CdZnInOF5 (space group Pc) was studied in r2SCAN+rVV10, where its formation enthalpy equals -2.43 eV per atom.
Within r²SCAN, DyLaO5S2Ti2 (space group Cmmm) is found to have a formation enthalpy of -3.19 eV per atom.
Within r2SCAN0, O5Rb3Re (space group P-1) is found to have a formation enthalpy of -1.85 eV per atom.
Within r²SCAN, B4HgMg4Si (space group P-6m2) is found to have a formation enthalpy of -0.09 eV per atom.